formula & symmetry & case & functional & D(E) averaged from about 0.4 eV below to about 0.4 eV above E$_F$ [states/eV per atom] \\
\hline
HfReSi & P$\bar{6}$2m & substitutional gallium impurity at the silicon site (GaSi) (9-fold site), 11.1% Ga doping & AM05 & 0.367 \\
Co$_3$NiSi$_8$ & Pm$\bar{3}$m & substitutional arsenic impurity at the silicon site (AsSi), 1 out of 16 & DFT (LDA) & 0.261 \\
LaZn$_2$AlAs & P4/nmm & - & PBE+D4 & 0.318 \\
Sn$_2$SiGe$_3$ & P3m1 & substitutional indium impurity at the tin site (InSn) (next to 3 Ge and 1 Si), 1 out of 8 & DFT (LDA) & 0.138 \\